First-principles data

ZnSiAs2(100)/Si(100), fit 2 | r2SCAN+rVV10 | minimum distance across the interface d_min 2.37 Å
TaSi2(10-10)/BaMgF4(010) | r2SCAN+rVV10 | minimum distance across the interface d_min 2.17 Å | interfacial dipole energy 0.922 eV
Rh(100)/MgCN2(01-12) | r2SCAN+rVV10 | minimum distance across the interface d_min 2.15 Å | interfacial dipole energy 1.50 eV
VB2(10-12)/YTaO4(11-1), fit 2 | r2SCAN+rVV10 | minimum distance across the interface d_min 1.80 Å | interfacial dipole energy -0.257 eV